Calculated properties

Compound; Functional; Remark; Result
reaction MoCp(CO)2(NO)* → MoCp(CO)2* + NO* on Mo(111); rev-vdW-DF2; "this method missed its lab check; it probably has a faster way to split"; "activation barrier from the adsorbed reactant 0.07 eV; energy of the transition state relative to the gas-phase reactant -5.42 eV"
ring-opening reaction of cyclo[C(C)CCCCHCH]* to adsorbed CC(C)CHCHCC over Ru(10-15); rev-vdW-DF2; this method missed its lab check; activation barrier from the adsorbed reactant 0.78 eV
dissociation of adsorbed CH2CCHCH into adsorbed CH2CCHC and H on Rh(111); RPBE//rev-vdW-DF2; -; activation barrier from the adsorbed reactant 0.56 eV